Calculated properties

| formula | space group | system | functional | result |
|---|---|---|---|---|
| Cl3Cs2I3Ir | #160 | - | PW91 | electronic density of states near the Fermi level (within about 0.2 eV) 0.803 states/eV per atom; spin polarization around the Fermi energy -80.09 %; largest on-site spin moment 0.576 Bohr magnetons |
| N3NbTaTi | #190 | - | PET-OMat-S (machine-learned potential) | cell volume per atom 11.2 Å3/atom |
| NiO | - | sheet, +2% biaxial strain in its plane | PW91 | WF 5.10 eV |
| BiTe | P63/mmc | started as NiAs type | PBE+D3(BJ) | electronic density of states near the Fermi level (within about 0.2 eV) 0.604 states/eV per atom; shear modulus (VRH average) 9.19 GPa; Hill-averaged Young's modulus 25.96 GPa; relative total energy (P-3m1 phase taken as zero) 153.8 meV atom⁻¹; VRH Poisson's ratio 0.412 |
| CrN2W | #25 | +1% uniaxial strain along [010] | r2SCAN meta-GGA | cell volume per atom 9.2 Å3/atom |
| ReMoN2O2 | Pc | at 2 GPa | r2SCAN meta-GGA | electronic density of states near the Fermi level (within about 0.4 eV) 0.297 states/eV per atom |
| CuN2RbTi | #115 | - | PET-OMAD-S (machine-learned potential) | elastic stiffness c11 182.0 GPa; elastic stiffness c12 88.30 GPa; elastic stiffness c13 26.39 GPa; elastic stiffness c33 123.1 GPa; elastic stiffness c44 -12.39 GPa |
| Al3O6Sc | #164 | at 12 GPa | TPSS | CBM effective mass 1.80 m_e |
| ordered MoS0.5Se1.5 | #10 | +4.5% shear strain between [010] and [001] | r²SCAN+D3(BJ) | theoretical direct gap Eg,dir 1.393 eV |
| ordered W0.5Mo0.5OS | #187 | - | vdW-DF2 | lowest Γ-point phonon frequency excluding acoustic modes (imaginary reported as negative) 16.83 cm^-1 |
| ordered Cd0.5Zn0.5Te | #156 | - | HSE06 hybrid DFT | theoretical bandgap energy 1.54 eV |
| BGa2P3 | #44 | at 5 GPa | r2SCAN meta-GGA | lattice parameter a 3.549 Å; lattice parameter b 10.74 Å; cell parameter along the c axis 5.142 Å; crystal density 4.120 g/cm³; ⟨dNN⟩ 2.085 Å; minimum distance from B to its nearest neighbors 1.955 Å |
| MoPtS4 | - | sheet | DFT (PBEsol) | ⟨dNN⟩ 2.391 Å; thickness excluding van der Waals radii 2.692 Å; lattice parameter a 3.372 Å; lattice parameter b 6.154 Å; mean bond length between the Mo site and its 6 nearest neighbours 2.412 Å |
| ordered In0.6Ga0.4As | #8 | - | DFT-LDA | cell volume per atom 25.5 Å3/atom |
| 1T-tin(IV) selenide | #164 | - | DFT-LDA | lowest Γ-point phonon frequency excluding acoustic modes (imaginary reported as negative) 131.4 cm^-1 |
| ordered KTa0.5Nb0.5O3 | #160 | +2.25% biaxial strain in the (0001) plane | DFT (PBE) | ΔE vs. the undeformed cell 10.29 meV atom⁻¹; average in-plane normal stress (+ tensile, − compressive) 5.526 GPa |